Compound; Symmetry; Functional; Result; measured
zinc blende gallium arsenide; F-43m; DFT-PBE; "empirical Vickers hardness estimate 6.098 GPa; longitudinal wave velocity of the polycrystalline aggregate 4.767 km s⁻¹; polycrystalline transverse sound velocity 2.827 km s⁻¹; elastic Debye temperature θD 324.2 K"; microindentation hardness = 721 kgf/mm², longitudinal speed of sound = 5.15 km/s (acoustic velocity for backward Brillouin scattering), transverse speed of sound = 3.35 km/s (300 K), Debye temperature = 360 K (effective value at 300 K)
cubic SRO; Pm-3m; MS2; "spin polarisation in the vicinity of the Fermi level -65.74 %; highest spin moment of any atom 1.337 Bohr magnetons"; SrRuO3 (perovskite, Pnma): ordered moment = 1.4 μB (for Ru, neutron diffraction)